Computed values

Task: estimate the r2SCAN+U result for Na2Ca3V2F12 (sodium calcium vanadium fluoride) (#8).
Answer: density 3.16 g/cm³ and energy above competing phases 46 meV/atom

Task: estimate the r²SCAN result for SrInSi (strontium indium silicide) (#194).
Answer: volume 27.6 Å³ per atom